DFT results

- wurtzite MgO (P6₃mc, hexagonal), neutral native O interstitial, 36-atom host supercell: DFT (PBEsol) largest shift of a host atom 0.716 Å
- La₂Si₂O₇ (P2₁/m, monoclinic), Cl substitutional on O (site 4 of 5), substituted fraction x = 1/28: MACE-MPA-0 (machine-learned potential) substitution energy 3.38 eV
- AuIn (P4/mmm, tetragonal), (110) surface plane, t_film = 10.4 Å: DFT (PBEsol) surface energy 0.46 J/m2
- 3R-WS2 (R3m), sheet, 3 layers: DFT-LDA (remark: doubtful) electron affinity 4.17 eV
- InGaAlP₃ (P3m1, trigonal), (11-20) surface plane, t_film = 7.9 Å: PBE+D3 (remark: doubtful: it includes the strain energy of another functional's geometry) surface energy 0.86 J/m2
- NaOH, P substituting for O in a sheet, 25% P: revTPSS (remark: doubtful) work function 4.54 eV
- SiGe (Pmm2, orthorhombic), Bi substitutional on Ge (next to 4 Si), substituted fraction x = 1/16: DFT (PBE) lattice constant a 3.988 Å, lattice constant b 8.005 Å, lattice constant c 5.662 Å, mean distance from the doped site to its 4 nearest neighbours 2.689 Å, change in volume per atom 2.301 %
- CdHgTe₂ (P3m1, trigonal), (11-20) surface plane, t_film = 9.4 Å: DFT (PBE) ionization energy 5.26 eV
- HfZrO4 (Pmmn), (100) surface, 7.1 Å film: DFT (PBE) ionization energy 6.01 eV
- TaW₃Si₈ (Fmmm, orthorhombic), Al substitutional on Si (next to 5 Si and 5 W), substituted fraction x = 1/16: r2SCAN meta-GGA substitution energy 0.17 eV
- In₂Ga₂Se₃Te (P3m1, trigonal), Mn substitutional on In (site 1 of 2), substituted fraction x = 1/8: PBE+D3(BJ) calculated gap between filled and empty levels 0.000 eV
- GaAl₂PAs₂ (Cm, monoclinic): r2SCAN meta-GGA volume 22.0 Å³/atom